When the reaction 1/2 [ScI3]2(g) + 4 SiHCl3(g) → ScSi(s) + 3 SiCl3I(g) + 1/2 H2(g) + 3 HCl(g) is calculated with ωB97M-V with measured sublimation enthalpies and rev-vdW-DF2's formation energy of the solid (remark: this method missed its lab check), the reaction enthalpy at 298 K is 3.52 eV.